Computed values

a single B-for-Si substitution 2.3 Å deep in the Mo/Si-terminated (110) slab of tetragonal MoSi$_{2}$ was studied in rev-vdW-DF2 (remark: this method missed its lab check on pure metals), where its E$_{subst}$ for B replacing Si, with μ(B) = E(BH$_{3}$, gas) − (3/2)E(H$_{2}$, gas) and μ(Si) = E(solid Si) per atom equals 0.49 eV and its ΔE$_{seg}$ (this site minus the equivalent site at 4.5 Å depth) equals -0.10 eV.